First-principles data

BEEF-vdW predicts that Pb_{In} (site 2 of 5) in In₅GaSe₆ in P3m1 (1 in 20) has a substitution energy of 1.13 eV. PET-OMat-S (machine-learned potential) gives Bi_{Te} (site 2 of 7) in Ti₂Mo₂SeTe₇ in P3m1 (1 in 21) (remark: doubtful: it includes the strain energy of another functional's geometry) a substitution energy of 1.16 eV. r²SCAN gives In_{Sn} in CaMn₂SnO₆ in R3 (1 in 4) a substitution energy of 0.24 eV. HSE06 gives Pb substituting for Ga in GaSn2Sb in I-42d (1 in 8) (remark: doubtful: it includes the strain energy of another functional's geometry) a substitution energy of 0.90 eV. r²SCAN predicts that N substituting for S in ZrS in P4/nmm (1 in 16) (remark: doubtful) has a substitution energy of 0.53 eV. r²SCAN gives Al_{In} (site 2 of 2) in InGaSb₂ in Pmn2₁ (1 in 8) a substitution energy of -0.04 eV. HSE06 gives Si_{Al} (site 2 of 3) in Sr₂AuAg₃Al₄ in C222 (1 in 12) a substitution energy of 0.35 eV. PET-OMat-S (machine-learned potential) predicts that Si substituting for Al in H6AlO4I in C2/c (1 in 4) has a substitution energy of 2.27 eV. r²SCAN gives P substituting for N in H4MnAs3NS6 in R3 (1 in 4) a substitution energy of 2.39 eV. PBEsol predicts that Zr_{Sc} (next to 1 Pd, 4 Rh and 3 Zn) in Sc₄Rh₂PdZn in R3̄m (1 in 16) has a substitution energy of 0.39 eV. r²SCAN gives Zr substituting for Sn in chalcopyrite CdSnAs2 in I-42d (1 in 8) a substitution energy of -0.98 eV. r2SCAN+D3(BJ) predicts that Se substituting for Br (site 2 of 5) in CsHf2Br9 in P2/c (1 in 36) (remark: doubtful: it includes the strain energy of another functional's geometry) has a substitution energy of 2.69 eV.